Simulation summary

* Ba2AuScO6 (R-3m): r²SCAN calculated minimum direct band gap with spin-orbit coupling 2.44 eV